Calculated properties

OH-terminated amorphous HfO₂ (6.7 OH nm⁻²), reaction C4H10N* + H* → BuNH2 at a full inhibitor layer of butylamine (bound by BuNH2 + OH* → C4H10N* + H2O; 4.2 per nm²), 1.19 nm² supercell; transition-state theory on HSE06-D3(BJ)//r2SCAN+rVV10 (remark: r2SCAN+rVV10 missed its lab check on layers' densities and losses; one patch of a glass that a learned potential made); Arrhenius activation energy of the forward reaction (250 °C) 0.61 eV; log10 of the rate constant of the forward reaction in s⁻¹ (250 °C) 6.7; log10 of the reverse rate constant in s⁻¹ (250 °C) 8.9; Arrhenius activation energy of desorption of the gaseous product (250 °C) 0.77 eV; log10 of the rate constant of desorption of the gaseous product in s⁻¹ (250 °C) 10.7
OH-terminated amorphous SiO₂ (4.1 OH nm⁻²), reaction C6H15OSi* + H* → C6H16OSi at a full inhibitor layer of (tert-butyl)(dimethylamino)dimethylsilane (bound by SiMe2(tBu)(NMe2) + H* → SiC6H15* + C2H7N; 2.1 per nm²), 1.45 nm² supercell; transition-state theory on r2SCAN+rVV10 (remark: this method missed its lab check on layers' densities and losses; one patch of a glass that a learned potential made; the products lie above the transition state; the slab has a lower form); Arrhenius activation energy of the forward reaction (250 °C) 1.33 eV; log10 of the prefactor of the forward reaction in s⁻¹ (250 °C) 12.9; log10 of the rate constant of the forward reaction in s⁻¹ (250 °C) 0.1
bare Mo(110), reaction C2H5S* → C2H5* + S* at a full inhibitor layer of ethanethiol (bound by EtSH → C2H5S* + ½ H2; 5.9 per nm²), 1.54 nm² cell; transition-state theory on r2SCAN+rVV10 (remark: this method missed its lab check on layers' densities and losses); Arrhenius activation energy of the forward reaction (250 °C) 0.57 eV; log10 of the prefactor of the forward reaction in s⁻¹ (250 °C) 13.3; log10 of the rate constant of the forward reaction in s⁻¹ (250 °C) 7.8; log10 of the forward rate per site in s⁻¹, ignoring the reverse reaction (250 °C) 7.8
Si(100)-(2×1), with one NH2 and one H on each dimer, and every NH2 on the same side of the row, reaction C4H9S* → C4H8 + SH* at a full inhibitor layer of butanethiol (bound by BuSH + NH2* → C4H9S* + NH3; 3.4 per nm²), 1.18 nm² cell; transition-state theory on HSE06-D3(BJ)//r2SCAN+rVV10 (remark: r2SCAN+rVV10 missed its lab check on layers' densities and losses); Arrhenius activation energy of the forward reaction (250 °C) 2.60 eV; log10 of the rate constant of the forward reaction in s⁻¹ (250 °C) -10.3; log10 of the reverse rate constant in s⁻¹ (250 °C) -5.6; Arrhenius activation energy of desorption of the gaseous product (250 °C) 0.38 eV; log10 of the rate constant of desorption of the gaseous product in s⁻¹ (250 °C) 11.9
OH-terminated amorphous Al₂O₃ (7.2 OH nm⁻²), reaction C4H7O2* + H* → nPrCOOH at a full inhibitor layer of butanoic acid (bound by nPrCOOH + OH* → C4H7O2* + H2O; 4.5 per nm²), 1.11 nm² supercell; transition-state theory on r2SCAN+rVV10 (remark: this method missed its lab check on layers' densities and losses; one patch of a glass that a learned potential made; the slab has a lower form); Arrhenius activation energy of the forward reaction (250 °C) 1.22 eV; log10 of the prefactor of the forward reaction in s⁻¹ (250 °C) 13.2; log10 of the rate constant of the forward reaction in s⁻¹ (250 °C) 1.5; log10 of the reverse rate constant in s⁻¹ (250 °C) 10.5
amorphous MoO3 with 4.1 OH per nm² (a model of molybdenum's native oxide), reaction C3H9OSi* + H* → C3H10OSi at a full inhibitor layer of (dimethylamino)trimethylsilane (bound by SiMe3(NMe2) + H* → SiC3H9* + C2H7N; 2.7 per nm²), 1.46 nm² cell; transition-state theory on ωB97M-V//r2SCAN+rVV10 (remark: r2SCAN+rVV10 missed its lab check on layers' densities and losses; an approximate top, which may be no true saddle; one patch of a glass that a learned potential made; with estimated vibrations); Arrhenius activation energy of the forward reaction (250 °C) 1.17 eV; log10 of the rate constant of the forward reaction in s⁻¹ (250 °C) 2.2; log10 of the reverse rate constant in s⁻¹ (250 °C) 7.1
bare copper(111), reaction C2F3O2* → CF3* + CO2 at a full inhibitor layer of CF3COOH (bound by CF3COOH → C2O2F3* + ½ H2; 6.1 per nm²), 1.48 nm² supercell; transition-state theory on rev-vdW-DF2//r2SCAN+rVV10 (remark: r2SCAN+rVV10 missed its lab check on layers' densities and losses; other bonds change too; with estimated vibrations); Arrhenius activation energy of the forward reaction (250 °C) 2.64 eV; log10 of the rate constant of the forward reaction in s⁻¹ (250 °C) -12.2; log10 of the reverse rate constant in s⁻¹ (250 °C) 7.8
amorphous Si3N4 with 4.3 NH2 and 4.3 NH per nm², reaction C2H2N3* + H* → triazole at a full inhibitor layer of 1,2,4-triazole (bound by triazole + NH2* → C2H2N3* + NH3; 3.4 per nm²), 1.16 nm² cell; transition-state theory on rev-vdW-DF2//r2SCAN+rVV10 (remark: r2SCAN+rVV10 missed its lab check on layers' densities and losses; a higher saddle may lie on the way; its edge-sharing tetrahedra may be unusually reactive; one patch of a glass that a learned potential made; the slab has a lower form); Arrhenius activation energy of the forward reaction (250 °C) 1.62 eV; log10 of the rate constant of the forward reaction in s⁻¹ (250 °C) -3.1
OH-terminated amorphous Ta₂O₅ (4.7 OH nm⁻²), reaction C2H5O* → C2H4 + O* + H* at a full inhibitor layer of ethanol (bound by EtOH + OH* → C2H5O* + H2O; 4.7 per nm²), 1.27 nm² supercell; transition-state theory on HSE06-D3(BJ)//r2SCAN+rVV10 (remark: r2SCAN+rVV10 missed its lab check on layers' densities and losses; one patch of a glass that a learned potential made; the slab has a lower form); Arrhenius activation energy of the forward reaction (250 °C) 2.09 eV; log10 of the rate constant of the forward reaction in s⁻¹ (250 °C) -7.4; log10 of the reverse rate constant in s⁻¹ (250 °C) 4.8; Arrhenius activation energy of desorption of the gaseous product (250 °C) 0.31 eV; log10 of the rate constant of desorption of the gaseous product in s⁻¹ (250 °C) 11.9
TiN (100), bare, reaction C4H9S* → C4H8 + SH* at a full inhibitor layer of butanethiol (bound by BuSH → C4H9S* + ½ H2; 5.6 per nm²), 1.78 nm² supercell; transition-state theory on rev-vdW-DF2//r2SCAN+rVV10 (remark: r2SCAN+rVV10 missed its lab check on layers' densities and losses; with estimated vibrations); Arrhenius activation energy of the forward reaction (250 °C) 2.46 eV; log10 of the rate constant of the forward reaction in s⁻¹ (250 °C) -10.1; log10 of the reverse rate constant in s⁻¹ (250 °C) -4.9
bare tungsten(110), reaction 2 SiC4H11O3* → SiC4H10O3* + C4H10 + SiH2O3* at a full inhibitor layer of butyltrihydroxysilane (bound by Si(nBu)(OH)3 → SiC4H11O3* + ½ H2; 5.4 per nm²), 1.48 nm² supercell; transition-state theory on r2SCAN+rVV10 (remark: this method missed its lab check on layers' densities and losses; other bonds change too); Arrhenius activation energy of the forward reaction (250 °C) 2.24 eV; log10 of the prefactor of the forward reaction in s⁻¹ (250 °C) 13.9; log10 of the rate constant of the forward reaction in s⁻¹ (250 °C) -7.6
bare ruthenium(0001), reaction C5H9O2* → C4H9* + CO2 at a full inhibitor layer of pivalic acid (bound by tBuCOOH → C5H9O2* + ½ H2; 3.8 per nm²), 1.57 nm² supercell; transition-state theory on optB88-vdW//r2SCAN+rVV10 (remark: r2SCAN+rVV10 missed its lab check on layers' densities and losses; a higher saddle may lie on the way; other bonds change too; with estimated vibrations); Arrhenius activation energy of the forward reaction (250 °C) 1.69 eV; log10 of the rate constant of the forward reaction in s⁻¹ (250 °C) -3.0; log10 of the reverse rate constant in s⁻¹ (250 °C) 9.2
OH-terminated amorphous TiO₂ (4.1 OH nm⁻²), reaction C5H13O2Si* + H* → C3H8 + C2H6O2Si* at a full inhibitor layer of trimethoxy(propyl)silane (bound by Si(nPr)(OMe)3 + H* → SiC5H13O2* + CH4O; 2.0 per nm²), 1.46 nm² supercell; transition-state theory on optB88-vdW//r2SCAN+rVV10 (remark: r2SCAN+rVV10 missed its lab check on layers' densities and losses; a higher saddle may lie on the way; one patch of a glass that a learned potential made; other bonds change too); Arrhenius activation energy of the forward reaction (250 °C) 1.97 eV; log10 of the rate constant of the forward reaction in s⁻¹ (250 °C) -5.6; log10 of the reverse rate constant in s⁻¹ (250 °C) -7.1